Relaxed structures from a DFT study of Cl on O's site next to Nb on Zr's site in ZrO2 (P21/c)

They can include metastable forms and reference structures, such as a clean host or a free molecule. Learned potentials proposed many of the starting structures, and made any amorphous part.

A periodic cell (ClNbO95Zr47, charge +1, net moment 1 μB), relaxed in r2SCAN:
144
Lattice="-4.2817 -10.4501 -5.2588 4.2817 -10.4501 5.2588 -11.1779 5.2251 5.2588" pbc="T T T"
Zr -3.368 -10.224 -3.735
O -4.964 -9.135 -2.769
O -4.482 -11.823 -2.515
O -4.514 -6.613 -2.534
O -2.653 -14.828 -1.795
O -7.788 -9.605 -1.838
O -2.657 -9.617 -1.797
O -2.824 -4.55 -1.72
Zr -6.049 -10.67 -1.541
Zr -6.097 -5.51 -1.534
Zr -3.815 -13.293 -1.082
Zr -8.987 -8.078 -1.107
Zr -3.823 -8.071 -1.105
O -2.07 -17.447 -0.851
O -7.227 -12.193 -0.844
O -2.08 -12.209 -0.823
O -12.411 -6.957 -0.817
O -7.25 -7.014 -0.823
O -2.055 -7.047 -0.84
O -0.188 -19.564 -0.132
O -5.4 -14.429 -0.113
O -0.248 -14.402 -0.096
O -10.564 -9.175 -0.11
O -5.402 -9.2 -0.123
O -0.237 -9.194 -0.106
O -10.564 -3.957 -0.106
O -5.551 -4.017 -0.067
O -0.251 -3.984 -0.078
O -4.91 -11.725 0.113
O -10.073 -6.496 0.118
O -4.916 -6.517 0.106
O -3.15 -3.447 0.71
O -3.089 -13.93 0.838
O -8.229 -8.715 0.823
O -3.083 -8.701 0.835
O -13.365 -3.453 0.844
O -8.271 -3.456 0.856
Zr -1.341 -18.071 1.092
Zr -6.485 -12.835 1.099
Zr -1.35 -12.846 1.095
Zr -11.65 -7.619 1.108
Zr -6.498 -7.626 1.108
Zr -1.334 -7.644 1.107
Zr -11.619 -2.386 1.126
Zr -6.535 -2.392 1.135
Zr -1.31 -2.453 1.172
Zr -4.277 -15.465 1.532
Zr 0.895 -15.464 1.547
Zr -9.407 -10.229 1.539
Zr -4.254 -10.236 1.527
Zr 0.938 -10.23 1.501
Zr -9.416 -5.016 1.538
Zr -4.267 -5.033 1.532
Zr 0.906 -5.025 1.526
Zr -4.254 0.19 1.509
O -2.513 -0.909 1.726
O -2.548 -16.564 1.796
O -7.675 -11.322 1.816
O -2.512 -11.303 1.797
O -12.826 -6.084 1.806
O -7.669 -6.082 1.799
O -2.51 -6.078 1.779
O -7.688 -0.845 1.812
O -0.772 -14.355 2.532
O -5.846 -14.326 2.516
O -10.987 -9.096 2.528
O -5.832 -9.103 2.518
O -0.646 -9.134 2.527
O -10.989 -3.878 2.529
O -5.832 -3.88 2.528
O -0.692 -3.889 2.527
O -5.832 1.334 2.511
O -5.359 -17.034 2.749
O -10.498 -11.77 2.743
O -5.345 -11.794 2.746
O -5.343 -6.567 2.734
O -0.199 -6.583 2.745
O -5.356 -1.342 2.734
O -0.23 -11.905 2.765
O -10.508 -6.572 2.754
O -10.52 -1.335 2.757
O -8.665 -14.798 3.448
O -3.488 -4.341 3.409
O -3.542 -14.842 3.466
O 1.673 -9.652 3.476
O -8.67 -9.599 3.478
O -3.511 -9.596 3.46
O -8.678 -4.377 3.486
O -8.668 0.888 3.466
Zr -6.93 -15.891 3.74
Zr -12.075 -10.656 3.738
Zr -1.783 -10.692 3.728
Zr -6.906 -10.648 3.735
Zr -1.775 -5.463 3.733
Zr -12.08 -5.446 3.739
Zr -6.934 -5.442 3.74
Zr -12.134 -0.228 3.749
Zr -6.931 -0.201 3.725
Cl 2.364 -12.556 3.881
Zr -4.688 -2.826 4.141
Nb 0.173 -13.444 4.169
Zr -4.701 -13.289 4.16
Zr -9.773 -13.209 4.164
Zr -9.839 -8.054 4.17
Zr -4.691 -8.057 4.157
Zr 0.467 -8.074 4.16
Zr -9.856 -2.82 4.158
Zr -9.855 2.405 4.162
O -2.958 -12.221 4.436
O -8.08 -7.02 4.404
O -2.953 -6.978 4.427
O -8.106 -1.744 4.416
O -8.071 -12.179 4.455
O -1.11 -9.221 5.148
O -6.261 -3.946 5.138
O -6.274 -9.166 5.156
O -0.638 -11.785 5.354
O -10.933 -11.696 5.373
O -5.775 -11.702 5.382
O -10.931 -6.487 5.385
O -5.764 -6.486 5.354
O -0.627 -6.522 5.37
O -10.953 -1.271 5.375
O -5.778 -1.251 5.36
O -11.03 3.995 5.37
O -3.948 -8.697 6.084
O 1.216 -8.726 6.066
O -3.925 -3.476 6.051
O -9.137 -3.393 6.114
O -9.131 1.777 6.095
O -9.125 -8.649 6.151
Zr -7.362 -2.352 6.325
Zr -7.363 -7.589 6.363
Zr -2.206 -7.634 6.362
Zr -5.079 -5.007 6.747
Zr -5.146 -10.211 6.798
O -8.398 -5.878 6.875
O -3.366 -6.081 7.05
O -8.517 -0.821 7.043
O -8.538 -11.282 7.059
O -6.644 -3.808 7.745
O -6.708 -9.089 7.79
O -6.173 -6.526 7.989
Zr -7.631 -5.197 8.887

A periodic cell (ClNbO95Zr47, net moment 2 μB), relaxed in r2SCAN:
144
Lattice="-4.2817 -10.4501 -5.2588 4.2817 -10.4501 5.2588 -11.1779 5.2251 5.2588" pbc="T T T"
Zr -3.382 -10.235 -3.735
O -4.973 -9.107 -2.733
O -4.479 -11.782 -2.518
O -4.481 -6.594 -2.525
O -2.65 -14.828 -1.78
O -7.821 -9.632 -1.77
O -2.638 -9.592 -1.811
O -2.675 -4.454 -1.782
Zr -6.059 -10.663 -1.533
Zr -6.039 -5.435 -1.536
Zr -3.825 -13.266 -1.11
Zr -8.966 -8.057 -1.105
Zr -3.817 -8.063 -1.104
O -7.224 -12.212 -0.851
O -2.109 -17.487 -0.85
O -2.071 -12.208 -0.831
O -12.352 -7 -0.835
O -7.22 -6.985 -0.848
O -2.061 -7.011 -0.826
O -0.214 -19.649 -0.079
O -5.399 -14.381 -0.117
O -0.244 -14.41 -0.118
O -10.539 -9.194 -0.105
O -5.392 -9.184 -0.112
O -0.237 -9.212 -0.114
O -10.538 -3.96 -0.11
O -5.386 -3.955 -0.124
O -0.21 -4.008 -0.095
O -4.911 -11.706 0.111
O -10.046 -6.493 0.122
O -4.907 -6.493 0.1
O -3.098 -13.881 0.843
O -8.227 -8.694 0.833
O -3.07 -8.7 0.83
O -13.35 -3.498 0.822
O -8.219 -3.473 0.827
O -3.091 -3.447 0.846
Zr -1.359 -18.086 1.122
Zr -1.341 -12.863 1.103
Zr -6.487 -12.838 1.095
Zr -11.627 -7.626 1.099
Zr -6.488 -7.621 1.094
Zr -1.345 -7.615 1.109
Zr -11.641 -2.403 1.102
Zr -6.478 -2.383 1.091
Zr -1.335 -2.385 1.075
Zr 0.899 -15.479 1.521
Zr 0.887 -10.301 1.458
Zr -9.405 -10.236 1.526
Zr -4.25 -10.232 1.531
Zr -9.398 -5.005 1.53
Zr -4.278 -5 1.504
Zr 0.904 -5 1.533
Zr -4.254 0.252 1.525
Zr -4.245 -15.419 1.561
O -2.5 -0.808 1.748
O -2.474 -16.451 1.77
O -7.665 -11.31 1.798
O -2.491 -11.289 1.798
O -12.808 -6.094 1.798
O -7.663 -6.087 1.804
O -2.53 -6.066 1.784
O -7.673 -0.871 1.811
O -5.82 -14.308 2.526
O -0.662 -14.337 2.51
O -10.985 -9.126 2.523
O -5.823 -9.099 2.515
O -0.593 -9.069 2.523
O -10.977 -3.889 2.52
O -5.848 -3.869 2.51
O -0.683 -3.855 2.514
O -5.856 1.347 2.536
O -10.504 -11.813 2.745
O -5.34 -11.783 2.746
O -0.194 -11.827 2.707
O -10.492 -6.588 2.743
O -5.342 -6.567 2.724
O -5.345 -1.332 2.735
O -5.338 -17.015 2.753
O -0.246 -6.503 2.759
O -10.496 -1.365 2.757
O -8.633 -14.807 3.438
O -3.551 -4.354 3.443
O -3.503 -14.804 3.471
O -8.656 -9.591 3.452
O -3.491 -9.578 3.455
O -8.668 -4.372 3.478
O -8.662 0.83 3.46
Zr -6.919 -15.895 3.738
Zr -12.08 -10.682 3.732
Zr -6.925 -10.679 3.734
Zr -1.758 -10.661 3.729
Zr -12.082 -5.454 3.707
Zr -6.919 -5.445 3.73
Zr -1.837 -5.374 3.723
Zr -12.076 -0.235 3.739
Zr -6.924 -0.229 3.74
Cl 1.468 -9.956 4.017
Zr 0.526 -13.293 4.147
Zr -4.687 -8.049 4.147
Zr -9.849 -13.318 4.167
Zr -4.688 -13.271 4.167
Zr -9.835 -8.076 4.152
Zr -9.845 -2.838 4.173
Zr -4.705 -2.808 4.155
Zr -9.827 2.36 4.16
Zr 0.305 -7.818 4.256
O 2.368 -12.422 4.359
O -8.108 -12.198 4.437
O -2.951 -12.18 4.428
O -8.11 -6.974 4.445
O -2.943 -6.973 4.423
O -8.11 -1.769 4.463
O -6.266 -9.187 5.141
O -6.269 -3.953 5.146
O -1.165 -9.14 5.162
O -5.776 -6.486 5.332
O -10.966 -11.724 5.363
O -5.78 -11.721 5.377
O -0.634 -11.704 5.363
O -10.922 -6.504 5.358
O -0.686 -6.421 5.397
O -10.932 -1.3 5.399
O -5.783 -1.275 5.376
O -10.824 3.898 5.4
O -9.103 -8.703 6.098
O -3.97 -8.685 6.1
O -3.933 -3.467 6.064
O -9.063 1.719 6.091
O -9.109 -3.507 6.167
O 1.063 -8.486 6.281
Zr -7.346 -7.633 6.354
Zr -2.247 -7.623 6.397
Zr -7.359 -2.412 6.384
Zr -5.13 -10.242 6.792
Zr -5.111 -5.003 6.77
O -3.351 -6.048 7.043
O -8.537 -11.327 7.061
O -8.478 -6.07 7.105
O -8.549 -0.88 7.081
O -6.719 -9.138 7.78
O -6.685 -3.902 7.786
O -6.031 -6.653 7.911
Nb -7.523 -5.591 8.973

A periodic cell (ClNbO95Zr47, charge -1, net moment 1 μB), relaxed in r2SCAN:
144
Lattice="-4.2817 -10.4501 -5.2588 4.2817 -10.4501 5.2588 -11.1779 5.2251 5.2588" pbc="T T T"
Zr -3.39 -10.232 -3.736
O -4.978 -9.108 -2.726
O -4.488 -11.78 -2.502
O -4.48 -6.6 -2.526
O -2.649 -14.821 -1.783
O -7.824 -9.627 -1.768
O -2.637 -9.591 -1.807
O -2.683 -4.466 -1.779
Zr -6.061 -10.661 -1.527
Zr -6.036 -5.438 -1.538
Zr -3.825 -13.264 -1.108
Zr -8.971 -8.055 -1.105
Zr -3.813 -8.063 -1.102
O -7.223 -12.212 -0.856
O -2.11 -17.473 -0.843
O -2.071 -12.205 -0.824
O -12.37 -6.964 -0.823
O -7.218 -6.987 -0.848
O -2.058 -7.017 -0.822
O -0.199 -19.651 -0.07
O -5.395 -14.383 -0.116
O -0.248 -14.409 -0.12
O -10.544 -9.19 -0.108
O -5.389 -9.184 -0.108
O -0.235 -9.214 -0.109
O -10.534 -3.961 -0.112
O -5.398 -3.963 -0.116
O -0.238 -4.008 -0.088
O -4.912 -11.707 0.117
O -10.045 -6.495 0.119
O -4.904 -6.496 0.095
O -3.093 -13.884 0.844
O -8.226 -8.694 0.831
O -3.067 -8.702 0.835
O -13.334 -3.508 0.818
O -8.221 -3.472 0.83
O -3.107 -3.447 0.866
Zr -1.352 -18.092 1.118
Zr -1.335 -12.863 1.106
Zr -6.496 -12.843 1.094
Zr -11.645 -7.622 1.088
Zr -6.487 -7.623 1.09
Zr -1.339 -7.616 1.111
Zr -11.638 -2.403 1.102
Zr -6.478 -2.385 1.098
Zr -1.348 -2.381 1.081
Zr 0.903 -15.478 1.523
Zr 0.903 -10.305 1.465
Zr -9.409 -10.234 1.525
Zr -4.248 -10.235 1.535
Zr -9.402 -5.008 1.527
Zr -4.281 -5.004 1.507
Zr 0.906 -4.99 1.525
Zr -4.259 0.251 1.528
Zr -4.243 -15.422 1.561
O -2.474 -16.458 1.772
O -7.662 -11.304 1.796
O -2.488 -11.293 1.801
O -12.813 -6.097 1.811
O -7.664 -6.088 1.799
O -2.525 -6.067 1.78
O -7.675 -0.872 1.809
O -2.505 -0.802 1.758
O -5.808 -14.298 2.525
O -0.665 -14.34 2.508
O -10.986 -9.123 2.52
O -5.819 -9.098 2.513
O -0.58 -9.076 2.528
O -10.979 -3.894 2.52
O -5.85 -3.873 2.515
O -0.685 -3.857 2.52
O -5.859 1.354 2.534
O -10.497 -11.799 2.749
O -0.186 -11.825 2.713
O -10.494 -6.587 2.741
O -5.341 -6.57 2.708
O -5.352 -1.329 2.74
O -5.324 -17.013 2.754
O -5.338 -11.779 2.752
O -0.243 -6.51 2.759
O -10.497 -1.374 2.758
O -8.63 -14.791 3.429
O -8.653 -9.588 3.447
O -3.553 -4.364 3.447
O -8.678 0.836 3.449
O -3.5 -14.805 3.472
O -3.485 -9.583 3.453
O -8.67 -4.373 3.475
Zr -6.923 -15.894 3.728
Zr -12.08 -10.68 3.73
Zr -6.925 -10.683 3.735
Zr -1.75 -10.664 3.731
Zr -12.081 -5.455 3.709
Zr -6.919 -5.449 3.727
Zr -1.83 -5.376 3.722
Zr -12.074 -0.232 3.74
Zr -6.949 -0.218 3.738
Cl 1.539 -9.943 3.991
Zr -9.834 -8.077 4.15
Zr -4.683 -8.046 4.14
Zr -9.885 2.411 4.15
Zr -9.857 -13.322 4.172
Zr -4.686 -13.269 4.169
Zr 0.527 -13.293 4.162
Zr -9.844 -2.841 4.173
Zr -4.706 -2.812 4.161
Zr 0.314 -7.835 4.253
O 2.329 -12.424 4.388
O -8.108 -12.192 4.44
O -2.946 -12.184 4.428
O -8.118 -6.974 4.439
O -2.933 -6.98 4.41
O -8.116 -1.767 4.464
O -6.256 -9.19 5.134
O -6.281 -3.954 5.146
O -1.156 -9.145 5.16
O -5.776 -6.486 5.29
O -10.964 -11.722 5.364
O -5.778 -11.722 5.38
O -0.64 -11.702 5.371
O -10.917 -6.506 5.36
O -0.675 -6.426 5.393
O -10.928 -1.3 5.399
O -5.785 -1.272 5.378
O -10.821 3.889 5.443
O -9.098 -8.717 6.088
O -3.959 -8.683 6.085
O -3.929 -3.456 6.052
O -9.067 1.713 6.088
O -9.098 -3.519 6.16
O 1.071 -8.497 6.272
Zr -7.326 -7.646 6.348
Zr -2.249 -7.607 6.394
Zr -7.35 -2.411 6.39
Zr -5.127 -10.229 6.799
Zr -5.145 -5.001 6.789
O -3.315 -6.014 7.022
O -8.546 -11.341 7.065
O -8.462 -6.104 7.106
O -8.55 -0.883 7.085
O -6.744 -9.171 7.764
O -5.894 -6.681 7.813
O -6.719 -3.877 7.809
Nb -7.466 -5.664 8.928
